First-principles data

Crystal & Symmetry & Case & Theory & Remark & Result & experiment \\
\hline
rock-salt cadmium telluride & Fm-3m, #225 & (110)-oriented surface, 10.7 Å thick film & GGA-PBE & - & work function 4.72 eV & CdTe (F-43m): work function = 5.7 eV (p-type) \\
rammelsbergite (nickel diarsenide) & - & (001)-oriented surface, 3.6 Å thick film & GGA-PBEsol & - & density of states within about 0.2 eV of the Fermi level 0.757 states/eV per atom & - \\
ordered Cd$_{0.2}$Zn$_{0.8}$S & R3m, #160 & - & GGA-PBE & - & lattice constant a 3.911 Å; lattice constant c 48.28 Å & - \\
SrAl$_{4}$ & - & slab cut parallel to the (100) plane, about 9 Å thick, with lanthanum in place of the outermost strontium & RPBE & - & work function 3.85 eV & - \\
ZnFe$_{7}$ & Im-3m, #229 & dopants on mutually distant sites & r²SCAN & - & density of states within about 0.4 eV of the Fermi level 0.604 states/eV per atom; spin polarisation near the Fermi level -48.71 %; net spin moment of the cell 36.06 μB; largest spin moment on one atom 2.679 μB; interaction energy of the pair (negative for attraction) -0.026 eV & - \\
Mo2ReS5Se & Cm & - & LDA & - & density of states within about 0.2 eV of the Fermi level 0.471 states/eV per atom & - \\
β-W-type Nb$_{3}$In & - & zinc replacing indium (Zn$_\text{In}$), site fraction 1/8 & GGA-PBEsol & - & substitution energy 0.18 eV & - \\
InGaNAs & P3m1, #156 & (11-20)-oriented surface, 5.6 Å thick film & revPBE+D3(BJ) & doubtful: it includes the strain energy of another functional's geometry & surface energy 0.44 J/m² & - \\
InAl2P3 & P3m1 & sheet, 2 layers & LDA & - & density of states within about 0.2 eV of the Fermi level 0.473 states/eV per atom & - \\
GaAlNAs & R3m & Pb substituting for Ga, 1 in 7 & GGA-PBEsol & doubtful: it includes the strain energy of another functional's geometry & substitution energy 2.65 eV & - \\
scandium aluminate & C2/m, #12 & (100)-oriented surface, 10.6 Å thick film & GGA-PBEsol & doubtful: it includes the strain energy of another functional's geometry & surface energy 1.77 J/m² & - \\
Y$_{2}$ScInN$_{4}$ & R3m, #160 & carbon replacing nitrogen (C$_\text{N}$) (next to 3 In and 3 Y), 6.25% C doping & LDA & doubtful & net spin moment of the cell 0.132 μB; largest spin moment on one atom 0.053 μB & - \\
SnCdSeTe & R3m, #160 & - & GGA-PBEsol & - & mean Fermi velocity 4.831 10⁵ m/s & - \\
ordered Sc$_{0.75}$In$_{0.25}$N & R-3m, #166 & (11-20)-oriented surface, 8.1 Å thick film & GGA-PBE & - & ionization energy 3.72 eV & - \\
monoclinic sodium hydroxide & P2$_{1}$/m, #11 & (010)-oriented surface, 10.1 Å thick film & GGA-PBEsol & - & surface energy 0.41 J/m² & - \\
SnOS & P2$_{1}$3, #198 & zirconium replacing tin (Zr$_\text{Sn}$), site fraction 1/8 & PET-OMat-S (machine-learned potential) & - & substitution energy -4.98 eV & - \\